Simulation summary

| Crystal | Functional | Remark | Result |
|---|---|---|---|
| YSe/α-Ga2O3(0001) | r2SCAN with HSE06 band edges | this method failed its lab check | electron barrier 1.91 eV; hole barrier 2.71 eV |
| P63/mmc Ru(0001) on P63/m Si3N4(10-10) | r2SCAN+rVV10 with HSE06 band edges | this method failed a lab check: a barrier's change between two metals on one substrate | electron barrier 3.64 eV; hole barrier 2.15 eV |
| AlP/In0.1875Al0.375Ga0.4375P on AlP(001) | HSE06 + spin-orbit coupling | - | electron barrier from the first layer into the second 0.313 eV; hole barrier from the first layer into the second -0.449 eV; computed first layer's gap 2.250 eV; computed second layer's gap 2.114 eV |
| WSi2/InGaAs2(110) | r2SCAN with HSE06 band edges | this method failed a lab check: a barrier's change between two contacts on one III–V crystal; this method failed a lab check: a barrier's change between two nitrides or other such compounds on Si or Ge | electron barrier -0.16 eV; hole barrier 0.68 eV |